First-principles data

Compound, Symmetry, Case, Method, Remark, E_vac − E_CBM [eV]
marrite (AgPbAsS3), -, "(001) slab, 3.6 Å thin film", hybrid DFT (HSE06), -, 3.3
ordered In0.5Al0.5P0.5As0.5(010) surface, #8, 10.2 Å thin film, TM, -, 4.3
AlGeO3, P-31m, "(11-20) surface, 9.7 Å film", DFT (LDA), -, 5.5
WSSe, #62, "nanosheet, 2-layer slab", HSE06+D3(BJ), -, 3.6
ScGeSe, P4/nmm, "(100) surface, 7.3 Å film", DFT-PBEsol, -, 4.9
Rb2SrSn2Se4, C2/m, "(010) surface, 8.4 Å film", hybrid DFT (HSE06), -, 2.5
MgCd3Zn2S6, -, "(10-10) thin film, ~12 Å slab cut parallel to the {11-20} planes of the hexagonal parent structure", HSEsol, -, 3.7
KAsF6(001) surface, #12, 12.6 Å thin film, HSE12, -, 2.8
ordered ScP0.5As0.5(11-20) surface, #166, 7.5 Å thin film, HISS, doubtful, 4.1
LiO2Cl, #138, "nanosheet, 1 monolayer", DFT (r2SCAN), -, 1.3
BeCdHgS3(11-20) surface, #156, 3.9 Å thin film, DFT (r2SCAN), -, 3.7
CdHgAsBr, #51, "nanosheet, 2-layer slab", DFT (LDA), -, 4.7
HfPtS4, #12, "nanosheet, 2-layer slab", HSE06+D3(BJ), -, 4.7
BaZnCl4(001) surface, #60, 10.2 Å thin film, r2SCAN+D4, -, 2.5
SrCuMnSe3(110) surface, #63, 7.5 Å thin film, hybrid DFT (HSE06), doubtful, 4.5
Y2Zr2O7(010) surface, #12, 4.7 Å thin film, HSE12, -, 1.4
Lu2Si2O7(010) surface, #14, 15.9 Å thin film, r2SCAN+rVV10, -, 2.4
ordered Cd0.2Hg0.4Zn0.4Te(100) surface, #119, 4.5 Å thin film, DFT (LDA), -, 3.4
MoZnInF6, P312, "(11-20) surface, 5.5 Å film", r2SCAN+rVV10, -, 3.2
CdI2, #164, "nanosheet, 4-layer slab", HISS+SOC, -, 3.7
BaCeN2(11-20) surface, #194, 3.6 Å thin film, DFT-PBEsol, doubtful: this method may have relaxed the cell to another structure than the given one, 1.2
MgSn4Te5, R-3m, "(11-20) surface, 8.8 Å film", DFT (r2SCAN), -, 3.8
MgBe2S3(010) surface, #9, 5.5 Å thin film, hybrid DFT (HSE06), -, 2.6
Y2Se3(10-11) surface, #167, 8.8 Å thin film, hybrid DFT (HSE06), -, 4.2
ordered WS1.5Se0.5, #7, "nanosheet, 2-layer slab", r2SCAN+D3(BJ), doubtful, 3.7
ordered In0.5Ga0.5Te(101) surface, #140, 7.8 Å thin film, HISS, -, 3.9
CaAs2(010) surface, #62, 7.6 Å thin film, DFT-PBEsol, -, 3.3
AlSe, #186, "nanosheet, 2-layer slab", HSE06@PBE, -, 3.7
ordered Cd0.5Zn0.5O(110) surface, #36, 9.1 Å thin film, DFT-PBEsol, "doubtful: the cells may differ in a second way, such as a distortion that only some of them made, so their differences needn't come from the stated change", 5.3
ordered Sn0.2Ge0.4Si0.4(110) surface, #12, "slab thickness 8.0 Å, H-passivated", DFT-PBEsol, -, 3.4
BaSrNCl, R3m, "(11-20) surface, 11.8 Å film", DFT-PBEsol, -, 1.4
ordered WSe1.5Te0.5, -, nanosheet, DFT-PBEsol, doubtful, 4.9